## K6O2ClBr (Cmmm), neutral He interstitial, 30-atom cell, from the pure elements
hybrid DFT (HSE06) results
remark: doubtful: it includes the strain energy of another functional's geometry
formation energy: 0.2 eV

## TaSn<sub>2</sub>SSe<sub>5</sub> (P3m1), neutral S on the Se site (site 5 of 5), supercell size: 36 atoms, reference: pure elements
HSE06+D3(BJ) results
remark: doubtful: it includes the strain energy of another functional's geometry
formation energy: -0.3 eV

## InAl5P6 (C222), neutral In interstitial, 24-atom cell, from the pure elements
WC results
remark: doubtful: it includes the strain energy of another functional's geometry
formation energy: 3.8 eV

## HfPdNiAl (P-6m2), neutral Ni on the Pd site, supercell size: 32 atoms, reference: pure elements
hybrid DFT (HSE06) results
remark: doubtful: it includes the strain energy of another functional's geometry
formation energy: 0.6 eV